According to r²SCAN-D4//ωB97X-D3(BJ), the product complex for MoOF4 + SiH(NH2)3 → MoH(O)F3 + SiF(NH2)3 in the gas phase (singlet; second reactant: a molecular model of a hydride on nitride; surface modeled: silicon nitride) (remark: not checked against measurements) has a H_rel (298 K, separated reactants as zero) of -109.7 kJ/mol.
According to r²SCAN-D4//ωB97X-D3(BJ), the reactant complex of the gas-phase reaction Ru(chd)(CO)2 + Si(OH)(NH2)3 → RuH(OSi(NH2)3)(chd)(CO)2 (singlet; second reactant: a molecular model of a silanol on nitride; surface modeled: silicon nitride; chd: 1,3-cyclohexadiene) (remark: not checked against measurements) has a H_rel (298 K, separated reactants as zero) of -108.6 kJ/mol.
According to PBE0-D3(BJ)//ωB97X-D3(BJ), the product-side complex on the gas-phase ligand-exchange pathway from RuOF4 + AlH3 to RuH(O)F3 + AlH2F (singlet) (remark: not checked against measurements) has a H_rel (298 K, separated reactants as zero) of -323.2 kJ/mol.
At the PW6B95-D3(BJ)//ωB97X-D3(BJ) level, the product complex for Al(CH3)3 + Si(NH2)(OSiH3)3 → Al(CH3)2(NH2) + Si(CH3)(OSiH3)3 in the gas phase (singlet; second reactant: a molecular model of an amino group on oxide; surface modeled: silicon oxynitride) (remark: not checked against measurements) shows a H_rel (298 K, separated reactants as zero) of -131.5 kJ/mol.